DFT results

| formula | case | method | remark | result |
|---|---|---|---|---|
| amorphous HfO2 with 6.7 OH per nm² | reaction C5H13O2Si* + H* → C3H8 + C2H6O2Si* at a full inhibitor layer of trimethoxy(propyl)silane (bound by Si(nPr)(OMe)3 + H* → SiC5H13O2* + CH4O; 2.5 per nm²), 1.19 nm² cell | r2SCAN+rVV10 | one patch of a glass that a learned potential made | H–C separation at the saddle point for the bond that forms 1.14 Å; d$_{TS}$(Si–C) of the bond cleaved in the reaction 2.34 Å; d$_{TS}$(O–H) of the bond cleaved in the reaction 1.85 Å; lower bound for the imaginary normal-mode frequency of the first-order saddle point 63 cm-1 |
| F on O's site in amorphous In-Ga-Zn oxide (In:Ga:Zn = 1:2:1) | mean over sites, Fermi level at the conduction band minimum, against ½F2 and ½O2 | DD-PBE0 | a learned potential made the glass; not checked against measurements | defect formation energy, q = +1 -0.34 eV |
| gas-phase reaction Be(OiPr)2 → BeH(OiPr) + Me2CO | - | r2SCAN-D4//PBE0-D3(BJ) | not checked against measurements; the saddle lies below the separated products | single-step barrier height in enthalpy at 298 K 149.7 kJ mol⁻¹ |
| F-terminated monoclinic ZrO$_2$(001) (7.5 bridging F/nm²) | - | HSE06 ΔSCF on r2SCAN+rVV10 geometries | its lab check passed, but had no case like this | O 1s core ionization energy at an interior site around 5 Å deep (from the vacuum level, calibrated to one experimental peak) 536.17 eV |